DFT results

## rhombohedral AgSb₂Te₄ [R3̄m], 2D slab, thickness 1 layer
MACE-MPA-0 (machine-learned potential) results
remark: doubtful: it includes the strain energy of another functional's geometry
formation energy: -0.11 eV/atom

## ScAg3P2O8 [C2/m]
vdW-DF-cx results
formation energy: -1.96 eV/atom

## monoclinic Fe₂Pd₅ [C2/c]
HSE06 results
remark: doubtful: it includes the strain energy of another functional's geometry
formation energy: -0.30 eV/atom

## monoclinic MoIr₅ [C2/m]
r2SCAN+SOC results
remark: doubtful: it includes the strain energy of another functional's geometry
formation energy: -0.19 eV/atom

## orthorhombic ScRh₆Ga₅ [Cmmm]
LDA results
remark: doubtful: it includes the strain energy of another functional's geometry
formation energy: -0.81 eV/atom

## Mg3ZnAg2F10 [Cm]
HSE06 results
formation energy: -2.79 eV/atom

## Ba4As2O [I4mm]
r2SCAN results
formation energy: -1.79 eV/atom

## hexagonal PtAg₃ [P6̄m2]
HSE06 results
remark: doubtful: it includes the strain energy of another functional's geometry
formation energy: -0.03 eV/atom

## orthorhombic PdAu₂Al₆ [Immm]
HSE06 results
remark: doubtful: it includes the strain energy of another functional's geometry
formation energy: -0.55 eV/atom

## monoclinic NaAlSe₂ [C2/m]
HSE06 results
formation energy: -1.18 eV/atom

## tetragonal ZrNi₂Si₂ [P4/nmm]
WC results
remark: doubtful: it includes the strain energy of another functional's geometry
formation energy: -0.86 eV/atom

## orthorhombic Ta₂NbN₃ [Amm2]
MS2 results
remark: doubtful: it includes the strain energy of another functional's geometry
formation energy: -1.19 eV/atom

## Hf4TeS3H4Br4 [R3m]
RPA@r2SCAN results
formation energy: -1.28 eV/atom

## orthorhombic Ba₃Os₂RuRh₃P₆ [F222]
BEEF-vdW results
remark: doubtful: it includes the strain energy of another functional's geometry
formation energy: -0.91 eV/atom

## monoclinic Ag₂Ga₂SeTe₃ [C2]
r2SCAN results
formation energy: -0.38 eV/atom

## tetragonal ZrGeO₄ [I4₁/amd]
SCAN results
formation energy: -2.83 eV/atom